DFT results

r2SCAN+D3(BJ)-ATM+SOC predicts that the (100) surface of LaTi2Rh2 in I4/mmm (6.4 Å film) has a surface energy of 1.90 J m-2.
MACE-MPA-0 (machine-learned potential) predicts that the (101̄0) rhombohedral Ca₄Pt₃Ag surface in R3̄m (4.3-Å-thick slab) has a surface energy of 0.73 J m-2.